Simulation summary

Pa$_{2}$Ru$_{2}$Sn in P4/mbm, tetragonal, compare: mixture by PBEsol against the same mixture => PBEsol energy relative to the mixture of competing phases -33 meV/atom
AuNO3 in I-42m by r²SCAN+rVV10 => net spin moment 0.00 μB per atom
Pa in R$\bar{3}$m, rhombohedral by optB86b-vdW => formation energy from the elements 0.01 eV atom⁻¹
HNO$_{2}$V$_{4}$ in Pm, monoclinic by r²SCAN => volume per atom 9.2 Å³ per atom